Formula  Symmetry  Case  Theory  Result
Mn2Rh3Sb  P-3m1, trigonal  (10-10) face, 11.3 Å film  r²SCAN  total magnetic moment per atom 1.54 Bohr magnetons per atom
FrK2Au3Bi2  R-3m  -  HSE  VRH shear modulus G 8.78 GPa; isotropic Young's modulus in the Voigt–Reuss–Hill (VRH) scheme 22.50 GPa; elastic stiffness constant C11 25.92 GPa; elastic stiffness constant C12 10.67 GPa; elastic stiffness constant C13 12.99 GPa; elastic stiffness constant C33 29.82 GPa